Computed values

[PBE] m-HfO₂, +3% biaxial strain in the (100) plane: hole effective mass (harmonic mean over directions) = 0.987 m₀, E_strained − E_unstrained = 24.50 meV per atom, mean in-plane normal stress in the tension-positive convention = 10.53 GPa
[PBE] Sc₂Te₃, freestanding sheet, -1% uniaxial strain along a shortest lattice vector: hole effective mass (harmonic mean over directions) = 0.170 m₀, E_strained − E_unstrained = 0.634 meV per atom, uniaxial stress as force per unit width (positive for tension) = -0.641 N/m
[PBEsol] ordered In₀.₅Ga₀.₅AlS₃ [R3]: hole effective mass (harmonic mean over directions) = 0.629 m₀
[PBEsol] CdCl₈K₆ [Fm3̄m] (remark: doubtful): hole effective mass (harmonic mean over directions) = 5.657 m₀
[r²SCAN] delafossite AgN₂Ta, +2% biaxial strain in the (0001) plane: hole effective mass (harmonic mean over directions) = 0.342 m₀, E_strained − E_unstrained = 13.04 meV per atom, mean in-plane normal stress in the tension-positive convention = 7.747 GPa
[PBEsol] ordered Ba₀.₅Sr₀.₅Hf₀.₅Zr₀.₅O₃ [Pmmm] (remark: doubtful): hole effective mass (harmonic mean over directions) = 1.216 m₀
[r²SCAN] Al2PAs [P-4m2]: hole effective mass (harmonic mean over directions) = 0.318 m₀
[SCAN] ordered LiTa₀.₅Nb₀.₅O₃ [Pmm2] (remark: doubtful): hole effective mass (harmonic mean over directions) = 1.649 m₀
[PBEsol] YScGaN3 [Imm2], +3% biaxial strain in the (001) plane, other dimensions held: hole effective mass (harmonic mean over directions) = 0.432 m₀, E_strained − E_unstrained = 28.08 meV per atom, mean in-plane normal stress in the tension-positive convention = 12.11 GPa
[LDA] 10H-SZn: hole effective mass (harmonic mean over directions) = 0.349 m₀ [observed: SZn (phase not stated): hole mass = 0.59 m_e]
[PBE] ordered Sn₀.₅GeSi₁.₅N₄ [Pm], +2.4% biaxial strain in the (001) plane (remark: doubtful): hole effective mass (harmonic mean over directions) = 1.361 m₀
[PBEsol] AlLaMgO₄ [I4mm]: hole effective mass (harmonic mean over directions) = 1.994 m₀